P substituting for S in demicheleite-(I) (BiSI) in Pnma (1 in 8) was studied in LDA (remark: doubtful: it includes the strain energy of another functional's geometry), where its energy of substitution equals 2.1 eV.